DFT results

We ran RPBE//r²SCAN+rVV10 on the reaction Hf(acac)4* + 4 H* (on O) → Hf vacancy holding 4 H + Hf(acac)4(g) at a top Hf atom (originally bonded to 6 O) on clean monoclinic HfO₂(1̄11) surface (1.31 nm² supercell) (remark: not checked against measurements; a state may be metastable; crowded by its periodic images) and found that its desorption energy of the etch product is -1.13 eV.